Computed values

According to r2SCAN+SOC, Ga$_{2}$Pt$_{2}$ScSr(11$\bar{2}$0) (No. 164) (film thickness 8.8 Å) has a density of states within about 0.2 eV of the Fermi level of 0.618 states/eV per atom.
According to r2SCAN, ZrMn$_{2}$Ge$_{2}$(100) (No. 139) (film thickness 7.5 Å) has a density of states within about 0.2 eV of the Fermi level of 0.533 states/eV per atom, a spin polarisation near the Fermi level of -16.87 % and a largest spin moment on one atom of 4.098 μB.
According to WC, La$_{2}$BaO$_{2}$(101) (No. 139) (film thickness 12.2 Å) has a density of states within about 0.2 eV of the Fermi level of 1.081 states/eV per atom.
According to r2SCAN+SOC, V5Se4 (I4/m) has a density of states within about 0.2 eV of the Fermi level of 0.701 states/eV per atom.